According to r²SCAN, monoclinic LuO<sub>9</sub>Ta<sub>3</sub> (P2<sub>1</sub>/m, #11) ((100) biaxial strain, ε = -0.75%) has a longest distance from Lu to its first shell of neighbours of 2.489 Å and a strain normal to the (100) plane of 0.513 %.
At the GGA-PBE level, LuTaO4 (P2/c) (-3% biaxial strain in the (001) plane) shows a longest distance from Lu to its first shell of neighbours of 2.259 Å and a strain normal to the (001) plane of 1.660 %.
According to GGA-PBE, monoclinic Ga<sub>3</sub>LuO<sub>6</sub> (Cm, #8) ((010) biaxial strain, ε = +2.4%) has a longest distance from Lu to its first shell of neighbours of 2.286 Å and a strain normal to the (010) plane of -1.256 %.
According to GGA-PBEsol, trigonal LuO<sub>3</sub>Y (P3m1, #156) (+0.5% uniaxial strain parallel to [11-20]) (remark: doubtful) has a longest distance from Lu to its first shell of neighbours of 2.214 Å.
At the GGA-PBEsol level, orthorhombic lutetium chromite (remark: not the ground state) shows a longest distance from Lu to its first shell of neighbours of 2.624 Å.
At the GGA-PBE level, monoclinic ClLuO<sub>3</sub>Ti (C2/m, #12) ((010) biaxial strain, ε = +0.8%) shows a longest distance from Lu to its first shell of neighbours of 2.429 Å and a strain normal to the (010) plane of -0.547 %.
According to GGA-PBE, monoclinic AlGaInLuO<sub>6</sub> (Cm, #8) (+1.2% uniaxial strain parallel to [010]) has a longest distance from Lu to its first shell of neighbours of 2.432 Å and a mean transverse strain of -0.206 %.
At the GGA-PBEsol level, LuVIn (Fmm2) (-1.5% biaxial strain in the (010) plane) shows a longest distance from Lu to its first shell of neighbours of 3.536 Å and a strain normal to the (010) plane of 0.886 %.